crystal, symmetry, system, functional, remark, result
Zr₃TiS₈, -, 2D slab, BEEF-vdW, -, EA 5.83 eV
CoNi3Cu2, Pmn21, -, PBEsol, -, density of electronic states g(E) within roughly 0.4 eV on either side of the Fermi level 1.180 states/eV per atom; spin polarization near the Fermi level -56.27 %; Voigt–Reuss–Hill shear modulus 78.20 GPa; Young's modulus (Voigt–Reuss–Hill average) 208.4 GPa; maximum spin magnetic moment on a single atom 1.701 Bohr magnetons; Hill-averaged Poisson ratio 0.332
CsTlO₂, No. 166, -, PBEsol, -, average electron effective mass 0.28 m0
Al₆P₂As₃Sb, No. 6, "Al_Sb×, 72 atoms per supercell, pure elements as reference", PBEsol, -, energy of formation 2.29 eV
Sr₂NbN₃, No. 15, "Hf_Nb, site fraction 1/4", SCAN+rVV10, -, total magnetic moment per cell 1.001 Bohr magnetons; maximum spin magnetic moment on a single atom 0.458 Bohr magnetons
SnGe₅S₃Te₃, No. 1, -, evGW@r2SCAN, "doubtful: the step to a band edge, which was taken from another method's bands, may not hold here", calculated widest gap in the density of states around E_F 0.281 eV; calculated HOMO-LUMO gap 0.281 eV
IrGe₄, No. 68, -, r2SCAN+SOC, doubtful: it includes the strain energy of another functional's geometry, enthalpy of formation -0.02 eV atom⁻¹
Pb₇S₃Se₃Te, No. 8, "Na_Pb (site 2 of 7), site fraction 1/21", r2SCAN+rVV10, -, substitution energy E_sub -0.63 eV
La₂FeZnC, No. 123, "Ga_Zn, 16.7% Ga-doped", r²SCAN, -, cell parameter a 5.384 Å; unit cell dimension c 3.697 Å; change in average atomic volume 2.586 %
Pd₂NiTe₄, No. 12, "Fe_Pd, site fraction 1/8", PBEsol, -, density of electronic states g(E) within roughly 0.4 eV on either side of the Fermi level 0.608 states/eV per atom
Cu4ZnAl, C2/m, "(010) surface, 7.0 Å film", HSE06, doubtful: it includes the strain energy of another functional's geometry, surface energy per unit area 1.47 J/m2
HgPF₆Br, No. 1, -, PET-MAD-S 1.6+D3(BJ) (machine-learned potential), -, enthalpy of formation -2.29 eV atom⁻¹
Hf₂Mo₂C₃, No. 2, "Hfᵢ×, supercell size: 35 atoms", r2SCAN+SOC, -, density of electronic states g(E) within roughly 0.4 eV on either side of the Fermi level 0.373 states/eV per atom
Ni3Cu2Al, P-3m1, -, LDA, -, calculated bandgap energy 0.00 eV
Li2RhAl, F-43m, -, LAK, -, density of electronic states g(E) within roughly 0.4 eV on either side of the Fermi level 0.294 states/eV per atom
ZrIn2Al, I4/mmm, "(100) surface, 6.2 Å film", LDA, -, work function Φ 4.15 eV
InGaSe3, Cmc21, "sheet, 1 layer", HSEsol, -, calculated minimum vertical band gap 2.148 eV; harmonic average of the effective mass of holes over crystal directions 0.497 m0
Rh₄CuAl₅, No. 123, "(101) surface, 11.6 Å slab", PBEsol, -, work function Φ 4.06 eV
wolframite-type scandium orthotantalate, -, "Mo_Ta, site fraction 1/4", HSE06, doubtful, calculated widest gap in the density of states around E_F 2.134 eV
Rb₂KAu₃Bi₂, No. 166, "V_Au×, 32 atoms per supercell, pure elements as reference", GAM, doubtful: it includes the strain energy of another functional's geometry, energy of formation 0.62 eV
ZnIn₂MnO₆, No. 146, -, LDA, -, maximum spin magnetic moment on a single atom 2.914 Bohr magnetons
Ti₂TaW₂Mo₄, No. 12, "(100) surface, 19.1 Å slab", r2SCAN+SOC, -, surface energy per unit area 3.19 J/m2
Zr₄N₄AtI₃, No. 42, -, PET-MAD-S 1.6+D3(BJ) (machine-learned potential), -, "Voigt–Reuss–Hill shear modulus 25.57 GPa; Young's modulus (Voigt–Reuss–Hill average) 62.47 GPa; highest Gamma-point phonon wavenumber of the calculated cell 712.4 cm^-1; energy of mixing ΔE_mix (reference states: ZrNAt and ZrNI, both in space group Pmmn) 5.374 meV atom⁻¹; Hill-averaged Poisson ratio 0.222"
KInCl₃, No. 146, "Cd_In (site 1 of 2), site fraction 1/8", r²SCAN, -, calculated widest gap in the density of states around E_F 1.534 eV; calculated HOMO-LUMO gap 0.000 eV